First-principles data

crystal	space group	functional	remark	highest optical phonon frequency at Γ [cm-1]
ordered ZnSn0.5Ge0.5As2	I-4, No. 82	r2SCAN meta-GGA	without LO-TO splitting	257
LiYTe2	I4_1/amd, No. 141	MACE-MPA-0+D3(BJ) (machine-learned potential)	without LO-TO splitting	167